Simulation summary

Formula	Case	Functional	Remark	Harmonic wavenumber [cm-1]
amorphous SiO2 with a surface OH density of 4.1 nm⁻²	band of the bend of OH bonded to Si (the higher in wavenumber of 2 such; one mode per cell) at the reacting site after the step O-H* + O-Ru(C5H5)* → (O)2Ru* + CpH (earlier: RuCp2 binds at O-H and loses Cp as CpH), lateral cell size 1.5 nm²	r2SCAN+rVV10	such values missed their lab check in r2SCAN+rVV10; one small patch, and a learned potential made the glass; the product may have lower forms	1103